Computed values

We ran HSE06-D3(BJ)//r²SCAN+rVV10 with a ωB97M-V cluster correction on the reaction O-SiMe(NMe2)2* + NH3 → O-SiMe(NH2)(NMe2)* + HNMe2 (co-reactant's ligand exchange; following O-H* + SiMe(NMe2)3 → O-SiMe(NMe2)2* + HNMe2; the grafted Si is bonded to one O of the surface) on α-cristobalite SiO2(101) surface with 4.9 single silanol groups/nm² (1.63 nm² cell) (remark: r2SCAN+rVV10 missed its lab check on barriers; a higher saddle may lie on the way; a lower path may exist) and found that its activation barrier (from the adsorbed state) is 1.85 eV, its transition-state energy (relative to the separated reactants) is 1.19 eV and its reverse barrier (from the adsorbed products) is 1.52 eV.
We ran HSE06-D3(BJ)//r²SCAN+rVV10 with a ωB97M-V cluster correction on the etch step (*Ge)SiCl3 + HF(g) + H2O(g) → *GeH + H2O(g) + SiCl3F(g) (HF breaking the last Si-Ge back bond, with H2O as the proton's relay) on Ge(111) with a single hydrogen atom chemisorbed on each first-layer germanium atom (1.25 nm² cell) (remark: r2SCAN+rVV10 missed its lab check on barriers) and found that its activation barrier (from the adsorbed state) is 1.80 eV, its transition-state energy (relative to the separated reactants) is 1.09 eV and its reverse barrier (from the adsorbed products) is 2.27 eV.
When the reaction WCl5 → WCl4* + Cl* (dissociative adsorption) on Au(111) clean surface (1.16 nm² cell) is calculated with r²SCAN+rVV10 (remark: this method missed its lab check on barriers), the activation barrier (from the adsorbed state) is 0.48 eV, the transition-state energy (relative to the separated reactants) is -0.75 eV, the reverse barrier is 0.24 eV and the overall barrier (largest rise from any state to a later one) is 0.48 eV.
When the etch step (*Ge)(*Si)GeF2 + H(g) → (*Si)GeHF2 + *Ge• (H• breaking the Ge-Ge back bond; once the site has reacted with 1 F2) on Si0.5Ge0.5(100)-(2×1), with one F on each dimer atom (at a site with one Ge that starts bonded to F at 1.72, F at 1.78, Si at 2.40 and Ge at 2.43 Å, whose 2.43 Å bond breaks, 1.22 nm² cell) is calculated with r²SCAN+rVV10 (remark: this method missed its lab check on barriers; for an etchant aimed at that atom, though a free one may go elsewhere; no saddle was found; one random arrangement of the alloy; semilocal DFT tends to lower or remove radicals' barriers), the activation barrier (from the start of the path) is 0.00 eV.